Computed values

## clean (100) surface of TiN, reaction C2H5* → C2H4 + H* at a full inhibitor layer of iodoethane (bound by EtI → C2H5* + I*; 1.7 per nm²), slab cell with a surface area of 1.78 nm²
transition-state theory on optB88-vdW//r²SCAN+rVV10 results
remark: r2SCAN+rVV10 missed its lab check on layers' densities and losses; the loss may only thin the layer
log10(r_net / s⁻¹) per site at 150 °C, competing reactions neglected: -0.7
log10(r_net / s⁻¹) per site at 250 °C, competing reactions neglected: 2.3
log10(r_net / s⁻¹) per site at 350 °C, competing reactions neglected: 4.2
log10(r_net / s⁻¹) per site at 450 °C, competing reactions neglected: 5.5

## bare Ru(0001), reaction CoCp2 → C10H9Co* + H* (by C-H scission; CoCp2 = bis(cyclopentadienyl)cobalt) at a full inhibitor layer of acetylacetone (enol) (bound by Hacac → C5H7O2* + ½ H2; 2.5 per nm²), 1.57 nm² cell, gas at 10 Pa
transition-state theory on optB88-vdW//r²SCAN+rVV10 results
remark: not checked against measurements; an unconfirmed saddle; assumes that the H is carried off; the inhibitors move aside, over an unknown barrier; with estimated vibrations
log10(r_net / s⁻¹) per site at 150 °C, competing reactions neglected: 0.6
log10(r_net / s⁻¹) per site at 250 °C, competing reactions neglected: 0.5
log10(r_net / s⁻¹) per site at 350 °C, competing reactions neglected: 0.3

## amorphous WO3 with 4.1 OH/nm² (model of the native oxide on W), reaction Mo(MeCp)(CO)2(NO) → Mo(MeCp)(CO)(NO)* + CO (Mo(MeCp)(CO)2(NO) = dicarbonyl(methylcyclopentadienyl)(nitrosyl)molybdenum), A = 1.46 nm², P = 10 Pa
transition-state theory on r²SCAN+rVV10 results
remark: this method missed its lab check on sticking probabilities; a lower path may exist; one patch of a glass that a learned potential made; with estimated vibrations
log10(r_net / s⁻¹) per site at 150 °C, competing reactions neglected: -7.9
log10(r_net / s⁻¹) per site at 250 °C, competing reactions neglected: -6.7
log10(r_net / s⁻¹) per site at 350 °C, competing reactions neglected: -5.8
log10(r_net / s⁻¹) per site at 450 °C, competing reactions neglected: -5.2

## amorphous HfO2 with 6.7 OH per 100 Å² of surface, reaction O-H* + Hf(NMe2)4 → O-Hf(NMe2)3* + HNMe2 (Hf(NMe2)4 = tetrakis(dimethylamido)hafnium) at a full inhibitor layer of 1-hexyne (bound by BuCCH + OH* → C6H9* + H2O; 5.0 per nm²), A = 1.19 nm², P = 10 Pa
transition-state theory on rev-vdW-DF2//r²SCAN+rVV10 results
remark: not checked against measurements; from a constrained structure, not a true saddle; one patch of a glass that a learned potential made; the final products' energy is unknown; with estimated vibrations
log10(r_net / s⁻¹) per site at 150 °C, competing reactions neglected: -67.2
log10(r_net / s⁻¹) per site at 250 °C, competing reactions neglected: -55.4
log10(r_net / s⁻¹) per site at 350 °C, competing reactions neglected: -47.4

## amorphous Al2O3 with 7.2 OH per 100 Å² of surface, reaction Mo(CO)6 → Mo(CO)5* + CO at a full inhibitor layer of trimethoxy(phenyl)silane (bound by SiPh(OMe)3 + H* → SiC8H11O2* + CH4O; 1.8 per nm²), A = 1.11 nm², P = 10 Pa
transition-state theory on r²SCAN+rVV10 results
remark: not checked against measurements; one patch of a glass that a learned potential made; the slab has a lower form; with estimated vibrations
log10(r_net / s⁻¹) per site at 150 °C, competing reactions neglected: -14.8
log10(r_net / s⁻¹) per site at 250 °C, competing reactions neglected: -11.9
log10(r_net / s⁻¹) per site at 350 °C, competing reactions neglected: -10.0

## amorphous TiO2 with 4.1 OH per nm², reaction O-H* + TiCl4 → O-TiCl3* + HCl at a full inhibitor layer of acetylacetone (enol) (bound by Hacac + OH* → C5H7O2* + H2O; 2.0 per nm²), 1.46 nm² cell, gas at 10 Pa
transition-state theory on r²SCAN+rVV10 results
remark: not checked against measurements; from a constrained structure, not a true saddle; one patch of a glass that a learned potential made; the products lie above the transition state; with estimated vibrations
log10(r_net / s⁻¹) per site at 150 °C, competing reactions neglected: 4.2
log10(r_net / s⁻¹) per site at 250 °C, competing reactions neglected: 4.2
log10(r_net / s⁻¹) per site at 350 °C, competing reactions neglected: 4.0

## β-Si3N4(0001) terminated with 6.0 Cl/nm² and 6.0 NH/nm², reaction Ru(tmm)(CO)3 → Ru(tmm)(CO)2* + CO (Ru(tmm)(CO)3 = tricarbonyl(trimethylenemethane)ruthenium), A = 1.50 nm², P = 10 Pa
transition-state theory on ωB97M-V//r²SCAN+rVV10 results
remark: r2SCAN+rVV10 missed its lab check on sticking probabilities
log10(r_net / s⁻¹) per site at 150 °C, competing reactions neglected: -14.7
log10(r_net / s⁻¹) per site at 250 °C, competing reactions neglected: -11.8
log10(r_net / s⁻¹) per site at 350 °C, competing reactions neglected: -9.7
log10(r_net / s⁻¹) per site at 450 °C, competing reactions neglected: -8.2

## wurtzite CoO(0001) with 5.7 bridging OH per nm² (a model of cobalt's native oxide), carrying the product of Ru(dmbd)(CO)3 → Ru(dmbd)(CO)2* + CO, reaction Ru(dmbd)(CO)2* + H2 → Ru(dmbd)(CO)(H2)* + CO, A = 1.40 nm², P = 10 Pa
transition-state theory on optB88-vdW//r²SCAN+rVV10 results
remark: not checked against measurements; a higher saddle may lie on the way; a lower path may exist; other bonds change too; the ligand could probably leave far faster unaided; this method nearly closes the oxide's gap; with estimated vibrations
log10(r_net / s⁻¹) per site at 150 °C, competing reactions neglected: -11.7
log10(r_net / s⁻¹) per site at 250 °C, competing reactions neglected: -8.4
log10(r_net / s⁻¹) per site at 350 °C, competing reactions neglected: -6.1
log10(r_net / s⁻¹) per site at 450 °C, competing reactions neglected: -4.5

## amorphous SiO2 with 4.1 OH per nm², carrying the product of O-H* + MoCp2H2 → O-MoH(C5H5)2* + H2, reaction MoH(C5H5)2* + H2 → MoH2(C5H5)2* + H* (with that H on an atom that held the fragment, and then MoC10H12 leaves to the gas), 1.45 nm² cell, gas at 10 Pa
transition-state theory on ωB97M-V//r²SCAN+rVV10 results
remark: not checked against measurements; an approximate top, which may be no true saddle; an upper limit; one patch of a glass that a learned potential made; the precursor's own reaction is doubtful; the slab has a lower form
log10(r_net / s⁻¹) per site at 150 °C, competing reactions neglected: -10.7
log10(r_net / s⁻¹) per site at 250 °C, competing reactions neglected: -8.0
log10(r_net / s⁻¹) per site at 350 °C, competing reactions neglected: -6.1
log10(r_net / s⁻¹) per site at 450 °C, competing reactions neglected: -4.8

## bare Si-Co-Si-terminated CoSi2(111) surface, reaction Ru(tmm)(CO)3 → Ru(tmm)(CO)2* + CO* (Ru(tmm)(CO)3 = tricarbonyl(trimethylenemethane)ruthenium) at a full inhibitor layer of (dimethylamino)trimethylsilane (bound by SiMe3(NMe2) → SiC5H14N* + H*; 2.7 per nm²), less one molecule per cell,, A = 1.10 nm², P = 10 Pa
transition-state theory on rev-vdW-DF2//r²SCAN+rVV10 results
remark: not checked against measurements; from a constrained structure, not a true saddle; the top may be a constrained point on the way into the layer; with estimated vibrations
log10(r_net / s⁻¹) per site at 150 °C, competing reactions neglected: -10.9
log10(r_net / s⁻¹) per site at 250 °C, competing reactions neglected: -9.1
log10(r_net / s⁻¹) per site at 350 °C, competing reactions neglected: -7.9

## H-terminated 4H-SiC(0001) (one H per surface Si atom), reaction Si-H* + Mo(PhEt)2 → Si-Mo(PhEt)(PhEt·H)* (Mo(PhEt)2 = bis(ethylbenzene)molybdenum), A = 0.98 nm², P = 10 Pa
transition-state theory on HSE06-D3(BJ)//r²SCAN+rVV10 results
remark: r2SCAN+rVV10 missed its lab check on sticking probabilities; a higher saddle may lie on the way; a lower path may exist; a structure isn't fully relaxed; crowded by its periodic images; on the hexagonally stacked one of this polytype's two terraces; other bonds change too; the product can fall back, so it assumes a further step that takes 1 s; with estimated vibrations
log10(r_net / s⁻¹) per site at 150 °C, competing reactions neglected: -37.0
log10(r_net / s⁻¹) per site at 250 °C, competing reactions neglected: -32.6
log10(r_net / s⁻¹) per site at 350 °C, competing reactions neglected: -29.5
log10(r_net / s⁻¹) per site at 450 °C, competing reactions neglected: -27.4

## clean W(110), reaction [C2H5O]* + Mo(cht)(CO)3 → [C2H5O]Mo(cht)(CO)2* + CO (Mo(cht)(CO)3 = tricarbonyl(cycloheptatriene)molybdenum) at a full inhibitor layer of ethanol (bound by EtOH → C2H5O* + ½ H2; 6.7 per nm²), less one molecule per cell,, A = 1.48 nm², P = 10 Pa
transition-state theory on r²SCAN+rVV10 results
remark: not checked against measurements; a spectator ligand has slipped on or left its metal; from a constrained structure, not a true saddle; other bonds change too; the reference layer relaxed to a lower form; the separated products may be too high; the top is only an upper limit; the top may be a constrained point on the way into the layer; with estimated vibrations
log10(r_net / s⁻¹) per site at 150 °C, competing reactions neglected: -14.8
log10(r_net / s⁻¹) per site at 250 °C, competing reactions neglected: -12.8
log10(r_net / s⁻¹) per site at 350 °C, competing reactions neglected: -11.4

## clean Cu(111), reaction C3H7O* + H2O → iPrOH + OH* at a full inhibitor layer of isopropanol (bound by iPrOH → C3H7O* + ½ H2; 3.4 per nm²), A = 1.48 nm², P = 10 Pa
transition-state theory on optB88-vdW//r²SCAN+rVV10 results
remark: r2SCAN+rVV10 missed its lab check on layers' densities and losses
log10(r_net / s⁻¹) per site at 150 °C, competing reactions neglected: -0.4
log10(r_net / s⁻¹) per site at 250 °C, competing reactions neglected: 0.9
log10(r_net / s⁻¹) per site at 350 °C, competing reactions neglected: 1.7
log10(r_net / s⁻¹) per site at 450 °C, competing reactions neglected: 2.3

## clean Mo(110), reaction Mo(CO)6 → Mo(CO)6* (between the inhibitors) at a full inhibitor layer of iodoethane (bound by EtI → C2H5* + I*; 2.6 per nm²), A = 1.54 nm², P = 10 Pa
transition-state theory on optB88-vdW//r²SCAN+rVV10 results
remark: not checked against measurements; from a constrained structure, not a true saddle; the inhibitors move aside, over an unknown barrier; the top is only an upper limit; the top may be a constrained point on the way into the layer; with estimated vibrations
log10(r_net / s⁻¹) per site at 150 °C, competing reactions neglected: 0.5
log10(r_net / s⁻¹) per site at 250 °C, competing reactions neglected: -0.2
log10(r_net / s⁻¹) per site at 350 °C, competing reactions neglected: -0.6

## H-terminated Si0.5Ge0.5(100)-(2×1) (one H per dimer atom), reaction Si-H* + GeCl4 → Si-GeCl3* + HCl, A = 1.22 nm², P = 10 Pa
transition-state theory on HSE06-D3(BJ)//r²SCAN+rVV10 results
remark: r2SCAN+rVV10 missed its lab check on sticking probabilities; one random arrangement of the alloy; other bonds change too; with estimated vibrations
log10(r_net / s⁻¹) per site at 150 °C, competing reactions neglected: -13.1
log10(r_net / s⁻¹) per site at 250 °C, competing reactions neglected: -10.5
log10(r_net / s⁻¹) per site at 350 °C, competing reactions neglected: -8.7
log10(r_net / s⁻¹) per site at 450 °C, competing reactions neglected: -7.4

## disordered RuO2 layer on Ru(0001), with 3.8 OH per nm² (a model of ruthenium's native oxide), reaction [C4H10O3P]H* + Ru(EtCp)2 → [C4H10O3P]Ru(EtCp)* + EtCpH (Ru(EtCp)2 = bis(ethylcyclopentadienyl)ruthenium) at a full inhibitor layer of butylphosphonic acid (bound by BuPO3H2 + OH* → PC4H10O3* + H2O; 3.8 per nm²), A = 1.57 nm², P = 10 Pa
transition-state theory on r²SCAN+rVV10 results
remark: not checked against measurements; a spectator ligand has slipped on or left its metal; from a constrained structure, not a true saddle; one patch of a glass that a learned potential made; with estimated vibrations
log10(r_net / s⁻¹) per site at 150 °C, competing reactions neglected: -23.1
log10(r_net / s⁻¹) per site at 250 °C, competing reactions neglected: -18.8
log10(r_net / s⁻¹) per site at 350 °C, competing reactions neglected: -15.9